First-principles data

## Sr2AuGe3 in Fmmm, orthorhombic, point defect Pb_{Ge} (site 2 of 2), on 1 of 12 sublattice sites
r2SCAN+SOC results
D(E) averaged from about 0.4 eV below to about 0.4 eV above E_F: 0.233 states/eV per atom

## TaFeB in P-62m, hexagonal, (10-10)-oriented surface, 5.1 Å thick
GGA-PBEsol results
D(E) averaged from about 0.2 eV below to about 0.2 eV above E_F: 0.787 states/eV per atom
degree of spin polarisation around E_F: -16.22 %
largest atomic spin magnetic moment: 1.301 μB

## Hf6CuZn5 in C2/m, monoclinic
optB88-vdW results
D(E) averaged from about 0.4 eV below to about 0.4 eV above E_F: 0.712 states/eV per atom

## GaBSi4P2 in I-4
r²SCAN results
volume per atom: 17.5 Å3/atom